Computed values

A Fe-on-Zn substitution (FeZn) in ordered Mg0.25Zn0.75Se [P-43m] (atomically ordered alloy, each species in equilibrium with its pure elemental phase) was studied in r²SCAN with HSE06 band edges (remark: not checked against measurements), where its defect formation energy at mid-gap equals 1.16 eV and its lowest-formation-energy charge state at midgap equals 0.00 e. Within BEEF-vdW on rev-vdW-DF2 geometries, an ordered monolayer of the thiol C6H5F9S (R-SH → RS* + ½ H2, R = 1H,1H,2H,2H-perfluorohexyl) on bare Ir(111) (3.14 molecules per nm², 2 per cell) (remark: not checked against measurements) is found to have a work function of the unfunctionalized surface of 5.72 eV. Within DFT-r2SCAN, an Ga atom occupying an Ru site in amorphous Ru80P20 (mean of the per-site values) (remark: not checked against measurements; a learned potential made the glass; sites were chosen for an easy hop of the host's atom) is found to have a binding energy of the solute–V_Ru pair at neighbouring sites (positive = bound) of 0.24 eV. A C atom (bonded to 3 H and N; one of 8 alike) of intact adsorbed Ti(NMe2)4 on Si(100)-(2×1) with two F atoms per dimer, one at each end (θ = 0.85 nm⁻²) was studied in HSE06 ΔSCF on r²SCAN+rVV10 geometries (remark: its lab check passed, but had no case like this; partly dissociated, with a bond stretched by over 18%; at best metastable, as a reacted form is lower), where its C 1s core ionization energy (relative to the vacuum level of the surface with no adsorbate, calibrated using one experimental peak) equals 291.79 eV. Within rev-vdW-DF2//r²SCAN+rVV10, the etch step *Al + *OH + HF(g) + NH3(g) → *Al-F + H2O(g) + NH3(g) (HF turning OH into H2O, with NH3 as the proton's relay) on hydroxylated α-Al2O3(1-102) with 4.1 terminal and 4.1 bridging OH per nm² (cell area 1.22 nm²) (remark: not checked against measurements; a barrierless path may exist; a higher saddle may lie on the way; the saddle covers only a later part of the step) is found to have an activation energy barrier with the start of the path taken as zero of 0.50 eV and a TS energy relative to isolated reactants of -2.29 eV. The recoil ejection of HfBr from the surface of initially bare monoclinic HfO2(-111), then modified (added HBr: 0.8 per nm²) (kick along the outward normal to the group HfBr as a whole with ligands that it shared with its neighbours, which has 6 Hf-O and 2 Br-Hf bonds to the surface and whose Hf lies 2.03 Å below the highest atom, 1.31 nm² cell at 0 K) was studied in RPBE on r²SCAN geometries (remark: not checked against measurements), where its unrelaxed removal energy of neutral HfBr (all atoms fixed) equals 20.99 eV. Within HSE06 on r²SCAN+rVV10 geometries, antipolar o-Hf0.5Zr0.5O2 (Pbca) with 6.25% Mg cation substitution compensated by 3.12% vacancies on the O sublattice (in-plane lattice fixed to the polar phase's (111) plane at 0% biaxial strain, most stable orientation of this phase, one Hf15Zr15Mg2O62 special quasirandom structure) (remark: not checked against measurements) is found to have a computed energy band gap (counting any defect levels) of 5.4 eV. an extra Ni atom in amorphous Si2N2O (charge +2, mean over cells' lowest sites) was studied in DFT-r2SCAN (remark: a learned potential made the glass; the guest binds to a flaw of the glass in some cells), where its net Bader charge of Ni equals 1.19 e and its total magnetic moment equals 2 μ_B. Cu on Zn's site next to Ga on Zn's site in wurtzite ZnO [P63mc] (in its lowest form at each charge) was studied in HSEsol (remark: not checked against measurements), where its (+/0) defect level above the top of the valence band equals 2.25 eV, its pressure coefficient of ε(+1/0) − EV equals 0 meV/GPa and its d[EC − ε(+1/0)]/dP equals 14 meV/GPa. SiH3SiH2SiH2 adsorbed on Si-terminated Mo3Si(110) precovered with 14.8 F per nm² (supercell area of 1.35 nm²) was studied in r²SCAN+rVV10//rev-vdW-DF2 (remark: the same calculation in rev-vdW-DF2 missed its lab check on clean surfaces; the surface itself rearranges; the layer rearranges into a lower form than its reference; an adsorbate has partly split; the layer has a lower arrangement that the search missed; may include a further rebuilding of the surface), where its change in adsorption energy relative to the clean surface (positive = weaker binding) equals 1.59 eV. Within harmonic transition-state theory on rev-vdW-DF2, the surface step SiH3N(CH3)2* → N(CH3)2* + SiH3* on Si-terminated tetragonal WSi2(112) with a preadsorbed CO coverage of 9.6 nm⁻² (supercell area of 1.24 nm²) (remark: this method missed its lab check on clean surfaces' barriers; the layer has a lower arrangement that the search missed; the surface itself rearranges; counts from the reactant's rearranged layer; the top may be too high, as its layer is in a higher form than the reactant's; the search may have missed a lower arrangement of the layer; may include a further rebuilding of the surface; the layer is metastable; may be too fast, as any rise to the separated fragments isn't counted) is found to have a log10 γ (reaction probability per gas-phase collision with the surface, no blocking by the layer, 300 °C) of -13.4. Within r²SCAN+rVV10//rev-vdW-DF2, the reaction Ni(tmeda)Cl* + Al(C2H5)3Cl* → Ni(tmeda)(C2H5)Cl* + Al(C2H5)2Cl* on Al-terminated Ni2Al3(10-11) (tmeda: tetramethylethylenediamine) (remark: this method puts whole depositions too far uphill; a bond is so stretched that an adsorbate may be little more than its pieces; a pose with a barely broken bond is lower) is found to have an energy change of the surface reaction, each species adsorbed on its own of 1.08 eV. Within r²SCAN+rVV10//rev-vdW-DF2, the Al(CH3)2–H bond-breaking step AlH(CH3)2* → Al(CH3)2* + H* on Al-terminated Al3Ta(110) with 8.6 CH3 nm⁻² preadsorbed (supercell area of 1.4 nm²) (remark: the same calculation in rev-vdW-DF2 missed its lab check on clean surfaces' barriers; the layer has a lower arrangement that the search missed; the layer rearranges into a higher form than its reference, and a lower one may exist; it binds differently on the clean surface) is found to have a change in transition-state energy from the clean surface, with both energies relative to the gas of 2.14 eV. NbN [Fm-3m] (in tension along [210], other stresses relaxed) was studied in DFT-r2SCAN (remark: in r2SCAN the structure is unstable, or nearly so, even before it's strained), where its [001] lateral strain at a longitudinal tensile strain of 1% equals -0.1 %, its [001] lateral strain at a longitudinal tensile strain of 2.5% equals -0.3 %, its [001] lateral strain at a longitudinal tensile strain of 3.8% equals -0.4 %, its [001] lateral strain at a longitudinal tensile strain of 4.4% equals -0.5 %, its [001] lateral strain at a longitudinal tensile strain of 5% equals -0.6 % and its [001] lateral strain at a longitudinal tensile strain of 6.2% equals -0.9 %. N at the O site near the Al0.25Ga0.75N(0001) interface with Al2O3 on top (depth 2.9 Å in a-Al2O3 from interface 2 with the N face (000-1) of Al0.25Ga0.75N, site with 3 Al neighbours) was studied in DFT-r2SCAN (remark: one site in one model; one charge is only metastable; its depth differs with its charge; the same calculation in HSE06 missed its lab check), where its defect transition level (+1/0) above EV of Al0.25Ga0.75N equals -0.41 eV. Ag at the Σ7 (321) symmetric tilt boundary with a [-111] tilt axis in bcc molybdenum (substituted for Mo, areal solute concentration 1.08 atoms/nm²) was studied in DFT-r2SCAN, where its nearest-neighbour Ag–Mo spacing (minimum) equals 2.77 Å, its Q_Bader of solute Ag equals -0.47 e and its expansion normal to the boundary relative to the clean boundary equals 0.02 Å. Within HISS, C_Si near the 4H-SiC(0001)/Al2O3 interface (Si-face 4H-SiC (0001) with Al2O3, interface 1, site 1.0 Å inside the 4H-SiC bonded to 3 C atoms and 1 O atoms) (remark: one site in one model; includes a wider rearrangement of the stack; not converged with the cell's size; an unsure charge correction; the same calculation in HSE06 missed its lab check) is found to have an effective U for charge state -1 of -2.00 eV. Within harmonic transition-state theory on rev-vdW-DF2, the Al(CH3)ClI* → Al(CH3)I* + Cl* step on Al-terminated D0₂₃-ZrAl3(110) (remark: this method missed its lab check on barriers) is found to have a lg(k_fwd/s⁻¹) at 200 °C of 11.7, a lg(k_fwd/s⁻¹) at 300 °C of 11.9, a lg(k_fwd/s⁻¹) at 400 °C of 12.1, a log10 of the reverse rate coefficient in s⁻¹ per surface site at 300 °C, for unit coverages of the reacting species of 11.4 and a base-10 logarithm of the reactive sticking coefficient at 300 °C of 0.0. a parallel bilayer of GaSe sliding from AbbA BccB to AbbA CaaC stacking (at +2% biaxial strain, sites lettered from the bottom, anions in capitals) was studied in DFT (LDA) (remark: not checked against measurements), where its monolayer C11^2D equals 69.6 N/m and its monolayer C12^2D equals 13.8 N/m. A Mg-on-B substitution adjacent to a Mg-on-B substitution (MgB–MgB) in h-BN [P63/mmc] (at the measured lattice, charge -1, spin 1/2, about C1 symmetry, nucleus: Mg with 4 N at 1.89 to 2.37 Å, part of the defect, 2.0 Å from the atom with the most spin) was studied in DFT-HSE06 (remark: this charge is never the stable one; the isotropic part lacks core polarization), where its isotropic HFCC of magnesium-25 equals 5.77 MHz and its b(²⁵Mg) = (A∥ − a)/2 equals -0.60 MHz. HCOOH(ads) → HCO(ads) + OH(ads) on Ru(0001) at a 1,3-cyclohexadiene precoverage of 1.9 nm⁻² (1.59 nm² cell, chd: 1,3-cyclohexadiene) was studied in harmonic transition-state theory on r²SCAN+rVV10//rev-vdW-DF2 (remark: the same calculation in rev-vdW-DF2 missed its lab check on clean surfaces' barriers; any barrier to entering the layer is left out), where its log10 γ (reaction probability per gas-phase collision with the surface, no blocking by the layer, 300 °C) equals 0.0. F on O's site next to Y on Zr's site in ZrSiO4 [I41/amd] (charge +1, spin 1/2, about C1 symmetry, nucleus: O with 1 Si at 1.66 Å and 2 Zr at 2.23 to 2.28 Å, 2.44 Å from the atom with the most spin) was studied in r²SCAN on HSE06 geometries (remark: in a test radical the isotropic part was over 25% off the all-electron value), where its ¹⁷O Fermi contact term equals -46.2 MHz and its anisotropic ¹⁷O hyperfine coupling constant b (A∥ = a + 2b) equals -44.7 MHz. the gas-phase oxidative addition of NH3 to RhH(PF3)3 to form RhH2(NH2)(PF3)3 was studied in ωB97X-D3(BJ) (remark: a species has a lower, rearranged form; a species is a high-lying triplet, not what would really form), where its ΔrS(298 K, 1 bar) equals -100.5 J/(mol K) and its ZPE contribution to the enthalpy of reaction equals -14.8 kJ/mol. F_O in amorphous In-Ga-Zn-O (In:Ga:Zn = 1:3:2) (at the oxygen site whose three bonds to gallium measured 1.85, 1.87 and 1.89 Å before defect formation) was studied in DFT-r2SCAN (remark: a learned potential made the glass; not checked against measurements; one site in one model), where its Fermi level, counted upwards from the conduction band minimum, at which the ion takes two electrons and parts into a neutral O vacancy and a distant ion (charge +1) equals 0.29 eV.